Simulation summary

La4SnPbGe4 in No. 83 / PBEsol / mean atomic volume: 26 Å3/atom
thallous chloroplatinate (Tl2PtCl6) in No. 225, (111) face, thickness t = 5.6 Å / HSE12s / E_vac − E_VBM: 7.7 eV
TaIrSi in No. 62, neutral vacant Ir site, 24-site supercell / SCAN+rVV10 / DOS near E_F (about ±0.4 eV): 0.367 states/eV per atom
AgNCO in P21/m / TASK / calculated largest gap near E_F: 4.221 eV / calculated E_gap (HOMO-LUMO): 4.221 eV
TiNbAu in P4/nmm, (100) surface, 8.3 Å film / HSE06 / work function Φ: 3.7 eV
In4Al4PNAs6 in No. 121 / PBEsol (remark: doubtful: the gap is so narrow that the bands may be inverted) / hole conductivity effective mass (directional harmonic mean): 0.097 m_e
Pd7Au3 in No. 12, (110) face, thickness t = 7.6 Å / r2SCAN / DOS near E_F (about ±0.2 eV): 1.400 states/eV per atom
Rb2GeClIBr2 in No. 71 / PBEsol / E_f: -1.4 eV atom⁻¹
iron monoboride (FeB) in No. 63 / PET-OMat-S (machine-learned potential) / G_VRH: 155.7 GPa / polycrystalline Young's modulus (Hill): 386.9 GPa / Poisson's ratio (Voigt–Reuss–Hill average): 0.242 / polycrystalline P-wave velocity: 8.120 km s⁻¹ / S-wave velocity of the polycrystalline material: 4.734 km s⁻¹ / Debye temperature (elastic): 782.8 K; vs experiment: FeB (Pnma): Young's modulus = 343 GPa (298 K), Poisson's ratio = 0.15
W3VS4Se4 in P3m1, neutral S vacancy (site 1 of 4), 36-atom cell / HSE12 / total magnetic moment per cell: 3.123 Bohr magnetons / largest atomic spin magnetic moment: 1.194 Bohr magnetons
Ta2Ni3PdAu2 in No. 21 / PBEsol / DOS near E_F (about ±0.4 eV): 0.722 states/eV per atom / G_VRH: 69.45 GPa / polycrystalline Young's modulus (Hill): 189.4 GPa / Γ-point frequency of the computational cell's topmost phonon branch: 221.7 1/cm / mixing enthalpy with respect to I4/mmm TaPd2Au and I4/mmm TaNi2Au: 27.93 meV/atom / Poisson's ratio (Voigt–Reuss–Hill average): 0.363
MnAgZn in No. 129, (110) face, thickness t = 5.9 Å / optPBE-vdW / DOS near E_F (about ±0.2 eV): 0.596 states/eV per atom
Rb2AgCuBr4Cl2 in I4/mmm, O substituting for Cl, 1 in 8 / HSE06 (remark: doubtful) / total magnetic moment per cell: 1.002 Bohr magnetons
ordered TiAuAl0.25In0.75 in No. 44 / r2SCAN / Debye temperature (elastic): 276.2 K
TaVCrC2 in No. 160, (11-20) face, thickness t = 7.4 Å / PBEsol / net spin moment: 0.2 μB/atom
Ti5TaRu6 in No. 71 / r2SCAN+SOC / calculated bandgap energy: 0.0 eV
TaNbMo6 in P4/mmm, W substituting for Nb, 1 in 4 / LDA / DOS near E_F (about ±0.4 eV): 0.512 states/eV per atom
Ti3Mo3PtAl in No. 146, Ga incorporated on the Al sublattice, 1 of 4 replaced / PBEsol / DOS near E_F (about ±0.4 eV): 0.951 states/eV per atom
GeBrAt in No. 156, I incorporated on the At sublattice, 1 of 9 replaced / r2SCAN / calculated largest gap near E_F: 2.060 eV / calculated E_gap (HOMO-LUMO): 2.060 eV
Hf3Si2 in No. 127, Fe incorporated on the Hf sublattice (6-fold site), 1 of 18 replaced / r2SCAN+rVV10 / DOS near E_F (about ±0.4 eV): 0.568 states/eV per atom / spin polarization P close to the Fermi level: -0.19 % / total magnetic moment per cell: 2.014 Bohr magnetons / largest atomic spin magnetic moment: 2.918 Bohr magnetons
CdIrAl2 in No. 63 / vdW-DF-C09 (remark: doubtful: it includes the strain energy of another functional's geometry) / E_f: -0.4 eV atom⁻¹
Ti2Ag in I4/mmm, In substituting for Ti, 1 in 18 / r2SCAN / DOS near E_F (about ±0.4 eV): 0.699 states/eV per atom
K2PtH4 in P42/mnm, (100) surface, 8.3 Å film / MS2 / electron affinity χ: 1.6 eV
L12 Ni3Fe, Mg incorporated on the Ni sublattice, 1 of 24 replaced / HSE06 / DOS near E_F (about ±0.4 eV): 0.216 states/eV per atom / spin polarization P close to the Fermi level: 2.37 % / largest atomic spin magnetic moment: 3.508 Bohr magnetons